{"compound": "ilmenite-type MgSnO3", "space_group": "R-3", "system": "(0001) surface, 19.0 Å film", "method": "GGA-PBE", "mean distance to the nearest neighbour [Å]": 2.037, "distance between the film's outermost nuclei [Å]": 17.17, "shortest distance between two atoms [Å]": 1.913}
{"compound": "CsCl-type TiCo", "system": "(110) facet, 4.2 Å thick film", "method": "GGA-PBE", "mean distance to the nearest neighbour [Å]": 2.385, "distance between the film's outermost nuclei [Å]": 2.136, "shortest distance between two atoms [Å]": 2.385}
{"compound": "HfZr2N3", "space_group": "C2/m", "system": "(100) facet, 13.7 Å thick film", "method": "GGA-PBE", "mean distance to the nearest neighbour [Å]": 2.222, "distance between the film's outermost nuclei [Å]": 11.59, "shortest distance between two atoms [Å]": 2.132}
{"compound": "WGe2", "space_group": "I4/mmm", "system": "(100) surface, 11.6 Å film", "method": "GGA-PBEsol", "mean distance to the nearest neighbour [Å]": 2.640, "distance between the film's outermost nuclei [Å]": 10.04, "shortest distance between two atoms [Å]": 2.552}
{"compound": "ordered HfTe1.5Se0.5", "system": "2D sheet", "method": "GGA-PBE", "mean distance to the nearest neighbour [Å]": 2.789, "height between the outermost atoms [Å]": 3.610, "lattice constant a [Å]": 3.921, "lattice constant b [Å]": 6.788, "mean distance from Se to its 3 nearest neighbours [Å]": 2.680, "mean distance from Te to its 3 nearest neighbours [Å]": 2.901}
{"compound": "orthorhombic SrCuO2", "system": "(001) facet, 8.0 Å thick film", "method": "GGA-PBE", "mean distance to the nearest neighbour [Å]": 2.042, "distance between the film's outermost nuclei [Å]": 6.094, "shortest distance between two atoms [Å]": 1.878}
{"compound": "wurtzite cadmium selenide", "system": "(10-10) facet, 7.6 Å thick film", "method": "r²SCAN", "mean distance to the nearest neighbour [Å]": 2.582, "distance between the film's outermost nuclei [Å]": 5.546, "shortest distance between two atoms [Å]": 2.540}
{"compound": "Sb2SeTe2", "space_group": "R3m", "system": "sheet, 1 layer", "method": "r²SCAN+D3(BJ)", "mean distance to the nearest neighbour [Å]": 2.947, "height between the outermost atoms [Å]": 7.255, "lattice constant a [Å]": 4.177}